* B-on-Si defect in atomic layer 4 (site 1, next to 4 Si atoms) of the Si/amorphous Ti0.50Si0.50 junction, sample 5: r2SCAN volume added by the dopant -11.1 Å³, energy left once the dopant is taken out 0.00029 eV, volume change left once the dopant is taken out, in size 0.082 Å³
* Si migration along the Si⁰–Si²⁺–O path at the Si(001)/SiO2 interface (model A, entry 4, Si–Si = 2.37 Å, ∠Si–O–Si = 126°): PET-MAD (a learned potential) energy change in the hop -1.14 eV, migration barrier 0.0438 eV
* Se substituting for Si in the film (site 5, 6 Ti and 2 Si neighbors) of the amorphous Ti0.50Si0.50/Si contact (wide sample 4): r2SCAN volume added by the dopant 4.35 Å³, energy left once the dopant is taken out 0.00042 eV, volume change left once the dopant is taken out, in size 0.084 Å³
* a (11-21) grain boundary in Ru with O in hole 1: r2SCAN segregation energy per defect -0.906 eV, boundary energy 0.328 J/m², excess volume 0.442 Å, specific resistance 0.7638 fΩ m²
* S substituting for Si in the film (site 1, 3 Ti and 3 Si neighbors) of the amorphous Ti0.50Si0.50/Si contact (wide sample 5): PET-MAD (a learned potential, unrelaxed) segregation energy from the bulk -1.93 eV
* Si-site Ga at the junction of amorphous Ti0.50(Si,Ge)0.50 with Si0.5Ge0.5 (sample no. 3, layer 4, site no. 1, local environment: 1 Ge, 3 Si): r2SCAN (VASP, relaxed) segregation energy from the bulk -0.0795 eV, shift of the electron barrier 0.594 eV, volume added by the dopant -2.65 Å³
* substitutional phosphorus impurity at the amorphous-Ni0.50Si0.50-on-Si contact (sample 2, atomic plane 1, Si site 4, first shell of 3 Ni and 3 Si): r2SCAN (VASP, relaxed) segregation energy from the bulk -0.636 eV, shift of the electron barrier -0.199 eV, volume added by the dopant -0.973 Å³
* Sb-on-Si defect in atomic layer 4 (site 6, next to 4 Si atoms) of the Si/amorphous Ti0.50Si0.50 junction, wide sample 6: a tunnelling model on r2SCAN (VASP, relaxed) log10 of the contact resistivity in Ω cm² -9.40
* Σ13(510) W grain boundary co-doped with B in interstitial position 1 and S on the open W site: PET-MAD (a learned potential) segregation energy per defect -2.55 eV, excess volume 1.22 Å
* As_Si at the a-Ti0.50Si0.50/Si interface (wide sample 1, layer 2, site 7, nearest neighbors: 2 Ti, 4 Si): HSE06 + SOC segregation energy from the bulk -0.608 eV, shift of the electron barrier -0.110 eV
* a (20-21) grain boundary in Ru with S in hole 1: LDA (VASP, on a learned potential's structure) segregation energy per defect -1.01 eV, boundary energy 0.447 J/m²
* (21-30) boundary between two Ru grains: LDA (Quantum ESPRESSO, on a learned potential's structure) boundary energy 2.10 J/m²
* O/Pt(1 ML)/Ir(111) (1000 L O2 dosed at 400 K): kinetic Monte Carlo on PET-MAD (a learned potential) oxygen coverage 0.47 ML
* B hopping along Si²⁺-N(for O)-Si⁴⁺ at a Si(001)/SiO2 interface, model B (across 32: Si-O-Si 168°) at +7.0% strain: PET-MAD (a learned potential) energy change in the hop 0.306 eV, migration barrier 2.85 eV
* oxygen on Al_ML/Pt(111): HSE06 (our DFT code) O adsorption energy at 1/4 ML -4.57 eV, O adsorption energy from 1/4 to 1/2 ML -4.95 eV, O adsorption energy from 1/2 to 1 ML -5.39 eV, change in work function at 1/4 ML 0.09 eV
* Al-on-Si defect in atomic layer 3 (site 4, next to 4 Si atoms) of the Si/amorphous Ti0.50Si0.50 junction, sample 17: PET-MAD (a learned potential, unrelaxed) segregation energy from the bulk -0.751 eV
* reaction in which InCl inserts into the bond between H3Si and OH: OrbMol (a learned potential, on PBE0 structures) binding energy of the complex 40.48 kJ/mol, insertion barrier 171.37 kJ/mol, reaction energy 86.18 kJ/mol
* O on Pt(111) under +3% strain: the mean of r2SCAN and BEEF-vdW O adsorption energy at 1/4 ML -1.35 eV, O adsorption energy from 1/4 to 1/2 ML -0.915 eV, O adsorption energy from 1/2 to 1 ML 0.0961 eV, change in work function at 1/4 ML 0.17 eV, upright O vibration at 1/4 ML 407 cm⁻¹, energy of swapping the top two layers under oxygen 0.00 eV/atom
* reaction in which SiCl2 inserts into the bond between H3Ge and SH: OrbMol (a learned potential, on PBE0 structures) binding energy of the complex 41.46 kJ/mol, insertion barrier 35.91 kJ/mol, reaction energy -161.04 kJ/mol
* As hopping along Se(for Si³⁺)-O-Si⁴⁺ at a Si(110)/SiO2 interface, model A (across 6: Si-O-Si 131°): PET-MAD (a learned potential) energy change in the hop -1.02 eV, migration barrier 0 eV
* a (10-12) grain boundary in Ru with C for its roomy atom: PET-MAD (a learned potential) segregation energy per defect 1.22 eV, excess volume 1.20 Å
* substitutional tin impurity at the amorphous-Zr0.50Si0.50-on-Si contact (sample 2, atomic plane 2, Si site 2, first shell of 1 Zr and 4 Si): r2SCAN volume added by the dopant 8.82 Å³, energy left once the dopant is taken out 0.0024 eV, volume change left once the dopant is taken out, in size 0.20 Å³
* 4-fold supercell of the copper Σ3(111) grain boundary containing an open-site vacancy and substitutional sulfur on the compressed site: PET-MAD (a learned potential) segregation energy per defect -0.0975 eV, boundary energy 0.744 J/m², excess volume 1.02 Å
* phosphorus atom moving along the Si⁰–Si³⁺–CH2 linkage (CH2-for-O substitution) at the interface between (110) silicon and SiO2 (entry 19 of model A, Si–Si distance 2.37 Å, Si–O–Si angle 139°) subjected to +4.4% strain: HSE06 (VASP, on a learned potential's structure) energy change in the hop 1.22 eV, migration barrier 2.14 eV
* Sb for Si in the film (site 6, with 4 Ti, 1 Ge and 1 Si as neighbours) at a contact of amorphous Ti0.50(Si,Ge)0.50 on Si0.5Ge0.5, sample 12: a tunnelling model on r2SCAN (VASP, relaxed, force limit: 0.01) log10 of the contact resistivity in Ω cm² -8.75
* Cu Σ27(115) GB with C segregated to both interstitial position 1 and the large-volume substitutional site: PET-MAD (a learned potential) segregation energy per defect -1.22 eV, boundary energy -1.57 J/m², excess volume 1.20 Å
* a Σ13(320) grain boundary in Mo, second form, with S for its roomy atom and S for its tight atom: PET-MAD (a learned potential) segregation energy per defect -2.08 eV, excess volume 0.852 Å
* O–Sc–O migration pathway of hydrogen around site 12 in +5.0%-strained a-SiO2 with Sc in place of Si⁴⁺ (model A, Si–O–Si angles of 123° and 154°): HSE06 (CP2K, on relaxed structures, test path: True) energy change in the hop 0.582 eV, migration barrier 0.851 eV
* oxygen on a monolayer of Al on Mg(0001) at -4.8% strain: PET-MAD (a learned potential) O adsorption energy at 1/4 ML -5.33 eV, O adsorption energy from 1/4 to 1/2 ML -5.77 eV, O adsorption energy from 1/2 to 1 ML -6.38 eV, upright O vibration at 1/4 ML 285 cm⁻¹
* S hopping along Si⁰-Si²⁺-Ge(for O) at a Si(001)/SiO2 interface, model B (entry 45: Si-Si 2.33 Å, Si-O-Si 149°): HSE06 formation energy relative to the atom in crystalline Si -1.29 eV, energy change in the hop -0.704 eV, migration barrier 1.67 eV
* O hopping along Si⁰-Si¹⁺-CH2(for O) at a Si(111)/SiO2 interface, model E (entry 21: Si-Si 2.38 Å, Si-O-Si 127°) at -1.5% strain with charge +1: PET-MAD (a learned potential) energy change in the hop 1.95 eV, migration barrier 3.98 eV
* P-doped a-Ti0.33(Si,Ge)0.67/Si0.5Ge0.5 contact (sample 4, dopant on Ge site 4 of the film, next to 2 Ti, 3 Ge and 1 Si): HSE06 + SOC segregation energy from the bulk -0.837 eV, shift of the electron barrier -0.0455 eV